| formula | symmetry | system | functional | surface energy [J m-2] |
|---|---|---|---|---|
| (011) monoclinic Ni4GaGeSi2 surface | Pm | no spin | r2SCAN+rVV10 | 1.85 |
| (10-13) hexagonal Hf2TiW3 surface | P6_3/mmc | - | r2SCAN | 2.68 |